First-principles data

DD-PBE0 on HSE06 geometries gives Ga-site Pt (Pt_Ga) in ZB GaAs (charge 0, spin 3/2, about Td symmetry, nucleus: As with 4 Ga at 2.45 to 2.46 Å, 6.18 Å from the atom with the most spin, mean of 12 alike) (remark: the ground state is unsure; the isotropic part lacks core polarization) a ⁷⁵As isotropic hyperfine coupling constant a_iso of 14.4 MHz and a ⁷⁵As anisotropic hyperfine constant b (A∥ = a + 2b) of 3.86 MHz.